Simulation summary

Calculations on YPO4 [Cmcm, #63] with r²SCAN yield a formation energy of -3.28 eV/atom.

With r²SCANh, we obtain for tetragonal SrSnO3 [I4/mcm] a formation energy of -2.47 eV/atom.

With r²SCAN+U, we obtain for Fe2OF4 [Cc] a formation energy of -2.38 eV/atom.

Calculations on TlPt2EuNa [Cc, #9] with r²SCAN yield a formation energy of -0.61 eV/atom.

Calculations on IrCuAu2Be2 [P4/mmm] with r²SCAN yield a formation energy of -0.31 eV/atom.

With PBE, we obtain for Al2BeCu2S5 [C222, #21] a formation energy of -0.84 eV/atom.

Calculations on CaB2C2 [I4/mcm, #140] (NSP calculation) with r²SCAN yield a formation energy of -0.42 eV/atom.

With r²SCANh, we obtain for YCaH5 [P4/mmm, #123] a formation energy of -0.65 eV/atom.

Calculations on Eu3PbTe4 [Pmmm, #47] with r²SCAN+rVV10 yield a formation energy of -1.59 eV/atom.

Calculations on AlCoLiH5 [Imm2, #44] (NSP calculation) with r²SCAN yield a formation energy of -0.17 eV/atom.

With r²SCAN, we obtain for YOBr [P4/nmm, #129] a formation energy of -3.23 eV/atom.

Calculations on Cs2ZnBrCl3 [Pnma] with HSEsol yield a formation energy of -1.81 eV/atom.

With r²SCAN, we obtain for CuLi4Cl5 [C2/m, #12] a formation energy of -1.73 eV/atom.

With r²SCAN, we obtain for ThBC [Cmcm, #63] (NSP calculation) a formation energy of -0.53 eV/atom.

With r²SCAN, we obtain for PaBiCs2O6 [Fm-3m, #225] a formation energy of -2.25 eV/atom.

With r²SCAN, we obtain for TaFeCsTe4 [I-4, #82] a formation energy of -0.55 eV/atom.